Calculated properties

Crystal & Space group & Method & Remark & B$_0$ [GPa] \\
\hline
ordered Hg$_{0.5}$Zn$_{0.5}$S$_{0.5}$Se$_{0.5}$ & P222$_1$ & PBEsol & - & 63 \\
Al4 Co3 Ir1 & Pmmm & r²SCAN & - & 210 \\
Al4 Au3 Ga1 La2 & P$\bar{4}$m2 & PBEsol & - & 100 \\
Ba1 Ge2 O7 Zn2 & Cmcm & MACE-MPA-0 (machine-learned potential) & - & 81 \\
Al2 B2 Ga1 N5 & Imm2 & MACE-MPA-0 (machine-learned potential) & - & 216 \\
Ag1 Hf1 Zn1 & P4/nmm & SevenNet-0 (machine-learned potential) & doubtful: it relaxed to a cell whose proportions differ from the given one's by over 8% & 98 \\
La1 Mg1 Sn1 & Fmmm & PBEsol & doubtful: it relaxed to a cell whose proportions differ from the given one's by over 8% & 54 \\
O2 Sr1 Tl2 & R$\bar{3}$m & rVV10 & - & 40 \\
Al1 Zn4 & C2/m & r²SCAN & - & 87 \\
Ba6Au3AsP2 & Immm & r²SCAN & - & 41 \\
Nb3 Si2 & P4/mbm & r²SCAN & - & 203 \\
Al5 Rh4 Ti1 & P4/mmm & PBEsol & - & 181 \\
ordered Cs$_{1.5}$K$_{0.5}$AgSb & Pm & PBEsol & - & 16 \\
Ta1 W5 & C2/m & EAM (force field) & - & 286 \\
Cd3 Hg2 S7 Zn2 & R3m & PET-OMat-S (machine-learned potential) & - & 54 \\
Bi1 Sc4 Te3 & Cmmm & PBEsol & - & 69 \\
Hf2Ti2C3N & R-3m & MACE-MPA-0 (machine-learned potential) & - & 265 \\
ordered Sc$_{0.5}$In$_{0.5}$N & Pmc2$_1$ & PET-OMAD-S (machine-learned potential) & - & 136 \\
Ir4 Sc1 Y3 & P4/mmm & PET-OMat-S (machine-learned potential) & - & 136 \\
SnGe4C & Cm & PBEsol & - & 79 \\
Cs2Cd2OSe2 & C2/m & PBEsol & - & 25 \\
Co1 Fe1 Mn1 Pd8 & Cm & MACE-MPA-0 (machine-learned potential) & - & 157 \\
ordered Hf$_{0.75}$Zr$_{0.25}$PdGe & Pm & r²SCAN & - & 166 \\
Ag6 As1 P1 S6 & R3 & MACE-MPA-0 (machine-learned potential) & doubtful: it relaxed to a cell whose proportions differ from the given one's by over 8% & 28 \\